1. tetragonal Cu2Ni3Co2 (I4mm), neutral V(Co) (next to 4 Co and 8 Ni), cell size N_atoms = 35: r²SCAN mean outward shift of the defect site's first shell of neighbours -0.034 Å, largest shift of a host atom 0.062 Å
2. β-cristobalite-type GeO2(110) slab (I-42d), d_slab = 7.2 Å: r²SCAN surface energy 1.6 J/m²
3. chalcopyrite GaAgS2, Zn(Ag), with 12.5% zinc: r²SCAN lattice constant a 5.716 Å, lattice constant c 10.54 Å, mean distance from the doped site to its 4 nearest neighbours 2.402 Å, change in volume per atom 0.200 %
4. tetragonal GaNi2Si(110) slab (P4/mmm), d_slab = 5.9 Å: WC density of states within about 0.2 eV of the Fermi level 0.452 states/eV per atom
5. orthorhombic Zn2Cu4SiGeSe8 (Amm2): HSE06 theoretical band gap 1.0 eV
6. tetragonal Cu2CaP2 (I4/mmm): HSE12s density of states within about 0.4 eV of the Fermi level 0.168 states/eV per atom
7. rhombohedral AlVSc2O6 (R3), N(O) (site 2 of 2), with 16.7% nitrogen: r2SCAN0 theoretical widest gap near the Fermi level 4.592 eV, theoretical gap between filled and empty levels 4.592 eV, net spin moment of the cell 1 μB, largest spin moment on one atom 0.848 μB
8. Pd8Nb, (100) slab, roughly 8 Å in thickness, corresponding to a {110} face of the cubic parent: PBEsol theoretical band gap 0.0 eV
9. orthorhombic SnRuLi2O6(100) slab (Pnn2), d_slab = 4.9 Å: r²SCAN electron affinity 5.4 eV
10. Zn4RhIrSi2, (11-20) slab, thickness: approx. 8 Å: PBEsol density of states within about 0.2 eV of the Fermi level 0.308 states/eV per atom
11. tetragonal Ga3PdIr2(110) slab (P4/mmm), d_slab = 10.3 Å: HSE06 (remark: doubtful: it includes the strain energy of another functional's geometry) surface energy 1.5 J/m²
12. monoclinic Sc2Te3(010) slab (P2_1/m), d_slab = 10.1 Å: HSE06 mean distance to the nearest neighbour 2.782 Å, distance between the film's outermost nuclei 9.211 Å, shortest distance between two atoms 2.677 Å